Simulation summary

We ran r2SCAN on a defect pair of a substitutional Hf impurity at the Ga site and a substitutional In impurity at the Ga site in beta-gallium sesquioxide (+1 charge state, on the gallium site with 6 oxygen neighbors between 1.94 and 2.07 Å) (remark: such values missed their lab check) and found that its initial-state O 1s binding-energy shift from the perfect crystal (mean over 2 atoms 1.4 Å from the defect's centre) is 0.40 eV, its initial-state O 1s binding-energy shift from the perfect crystal (one atom 2.5 Å from the defect's centre, the lower in value of 2 sorts there) is 0.31 eV, its initial-state O 1s binding-energy shift from the perfect crystal (one atom 2.5 Å from the defect's centre, the higher in value of 2 sorts there) is 0.67 eV, its initial-state O 1s binding-energy shift from the perfect crystal (one atom 2.6 Å from the defect's centre, the lower in value of 2 sorts there) is 0.35 eV, its initial-state O 1s binding-energy shift from the perfect crystal (one atom 2.6 Å from the defect's centre, the higher in value of 2 sorts there) is 0.42 eV and its initial-state O 1s binding-energy shift from the perfect crystal (mean over 2 atoms 3.3 Å from the defect's centre) is 0.61 eV.
When a defect pair of a substitutional Sr impurity at the Hf site and a substitutional Ta impurity at the Hf site in monoclinic hafnium(IV) oxide (defect charge of -1) is calculated with r2SCAN (remark: such values missed their lab check), the initial-state O 1s binding-energy shift from the perfect crystal (one atom 1.3 Å from the defect's centre) is -0.21 eV, the initial-state O 1s binding-energy shift from the perfect crystal (one atom 1.4 Å from the defect's centre) is 0.04 eV, the initial-state O 1s binding-energy shift from the perfect crystal (one atom 2.4 Å from the defect's centre) is 0.33 eV, the initial-state O 1s binding-energy shift from the perfect crystal (one atom 2.7 Å from the defect's centre, the lower in value of 2 sorts there) is -0.92 eV, the initial-state O 1s binding-energy shift from the perfect crystal (one atom 2.7 Å from the defect's centre, the higher in value of 2 sorts there) is -0.12 eV and the initial-state O 1s binding-energy shift from the perfect crystal (one atom 2.8 Å from the defect's centre) is -0.50 eV.
We ran r2SCAN on a defect pair of a substitutional F impurity at the O site and a substitutional Ge impurity at the La site in A-type lanthanum sesquioxide (0 charge state, on the oxygen site with 4 lanthanum neighbors between 2.37 and 2.45 Å) (remark: such values missed their lab check) and found that its initial-state O 1s binding-energy shift from the perfect crystal (one atom 4.0 Å from the defect's centre, the higher in value of 2 sorts there) is 0.09 eV.
We ran r2SCAN on Ge on Si's site next to interstitial Li in α-quartz SiO2 (space group P3221) (charge +1) (remark: such values missed their lab check) and found that its initial-state O 1s binding-energy shift from the perfect crystal (one atom 3.0 Å from the defect's centre) is 1.51 eV, its initial-state O 1s binding-energy shift from the perfect crystal (one atom 3.1 Å from the defect's centre) is 1.05 eV, its initial-state O 1s binding-energy shift from the perfect crystal (one atom 3.2 Å from the defect's centre) is 0.92 eV, its initial-state Si 2p binding-energy shift from the perfect crystal (one atom 3.4 Å from the defect's centre) is 1.04 eV, its initial-state O 1s binding-energy shift from the perfect crystal (one atom 3.4 Å from the defect's centre) is 0.93 eV and its initial-state Si 2p binding-energy shift from the perfect crystal (one atom 3.6 Å from the defect's centre) is 1.25 eV.
We ran r2SCAN on a substitutional Zn impurity at the Al site in rhombohedral lanthanum aluminium oxide (space group #167) (defect charge of -1) (remark: such values missed their lab check) and found that its initial-state O 1s binding-energy shift from the perfect crystal (mean over 6 atoms 2.0 Å from the defect's centre) is -0.32 eV.
We ran r2SCAN on a defect pair of a substitutional Al impurity at the Zr site and a substitutional Sr impurity at the Zr site in monoclinic zirconium(IV) oxide (defect charge of -3) (remark: such values missed their lab check) and found that its initial-state O 1s binding-energy shift from the perfect crystal (one atom 4.4 Å from the defect's centre) is -0.86 eV.
We ran r2SCAN on a defect pair of a substitutional Li impurity at the Be site and an O vacancy defect in wurtzite beryllium monoxide (space group #186) (defect charge of +1) (remark: such values missed their lab check) and found that its initial-state O 1s binding-energy shift from the perfect crystal (mean over 2 atoms 2.2 Å from the defect's centre, the lower in value of 2 sorts there) is -0.45 eV, its initial-state O 1s binding-energy shift from the perfect crystal (one atom 2.2 Å from the defect's centre, the higher in value of 2 sorts there) is -0.32 eV, its initial-state O 1s binding-energy shift from the perfect crystal (one atom 2.5 Å from the defect's centre) is 0.83 eV, its initial-state O 1s binding-energy shift from the perfect crystal (mean over 2 atoms 2.8 Å from the defect's centre) is 1.02 eV, its initial-state O 1s binding-energy shift from the perfect crystal (mean over 2 atoms 3.4 Å from the defect's centre) is 1.08 eV and its initial-state O 1s binding-energy shift from the perfect crystal (one atom 4.6 Å from the defect's centre) is 1.04 eV.
We ran r2SCAN on La on Hf's site next to Y on Hf's site in HfZrO4 (space group Pc) (polar orthorhombic phase, Hf and Zr in alternate (001) planes, charge 0) (remark: such values missed their lab check) and found that its initial-state O 1s binding-energy shift from the perfect crystal (one atom 4.1 Å from the defect's centre) is -0.15 eV, its initial-state O 1s binding-energy shift from the perfect crystal (one atom 4.2 Å from the defect's centre) is -0.32 eV, its initial-state O 1s binding-energy shift from the perfect crystal (one atom 5.4 Å from the defect's centre) is 0.29 eV and its initial-state O 1s binding-energy shift from the perfect crystal (one atom 6.5 Å from the defect's centre) is 0.27 eV.
We ran r2SCAN on Sc on Ce's site next to a vacancy of O in ceria (CeO2) (space group Fm-3m) (charge +1) (remark: such values missed their lab check) and found that its initial-state O 1s binding-energy shift from the perfect crystal (mean over 2 atoms 1.9 Å from the defect's centre) is -0.09 eV, its initial-state O 1s binding-energy shift from the perfect crystal (one atom 2.0 Å from the defect's centre) is -0.07 eV, its initial-state O 1s binding-energy shift from the perfect crystal (mean over 3 atoms 2.9 Å from the defect's centre) is -0.06 eV, its initial-state O 1s binding-energy shift from the perfect crystal (one atom 3.4 Å from the defect's centre, the lower in value of 2 sorts there) is -0.07 eV, its initial-state O 1s binding-energy shift from the perfect crystal (mean over 3 atoms 3.4 Å from the defect's centre, the higher in value of 2 sorts there) is 0.15 eV and its initial-state O 1s binding-energy shift from the perfect crystal (mean over 3 atoms 4.4 Å from the defect's centre) is 0.19 eV.
When a defect pair of a substitutional La impurity at the Al site and a substitutional Y impurity at the Al site in sapphire (aluminum(III) oxide) (defect charge of 0) is calculated with r2SCAN (remark: such values missed their lab check), the initial-state O 1s binding-energy shift from the perfect crystal (one atom 1.4 Å from the defect's centre) is -0.63 eV, the initial-state O 1s binding-energy shift from the perfect crystal (one atom 1.8 Å from the defect's centre) is 0.17 eV, the initial-state O 1s binding-energy shift from the perfect crystal (one atom 2.1 Å from the defect's centre) is -0.04 eV, the initial-state O 1s binding-energy shift from the perfect crystal (one atom 2.5 Å from the defect's centre) is 0.39 eV, the initial-state O 1s binding-energy shift from the perfect crystal (one atom 2.7 Å from the defect's centre) is -0.39 eV and the initial-state O 1s binding-energy shift from the perfect crystal (one atom 2.8 Å from the defect's centre) is -0.27 eV.
When a substitutional Ti impurity at the Ge site in hexagonal germanium(IV) oxide (defect charge of 0) is calculated with r2SCAN (remark: such values missed their lab check), the initial-state O 1s binding-energy shift from the perfect crystal (mean over 4 atoms 1.8 Å from the defect's centre) is -0.32 eV, the initial-state Ge 2p binding-energy shift from the perfect crystal (mean over 4 atoms 3.2 Å from the defect's centre) is -0.08 eV, the initial-state O 1s binding-energy shift from the perfect crystal (mean over 2 atoms 3.4 Å from the defect's centre, the lower in value of 2 sorts there) is -0.07 eV, the initial-state O 1s binding-energy shift from the perfect crystal (mean over 2 atoms 3.4 Å from the defect's centre, the higher in value of 2 sorts there) is 0.03 eV, the initial-state O 1s binding-energy shift from the perfect crystal (mean over 2 atoms 3.7 Å from the defect's centre) is -0.01 eV and the initial-state O 1s binding-energy shift from the perfect crystal (one atom 4.1 Å from the defect's centre) is -0.02 eV.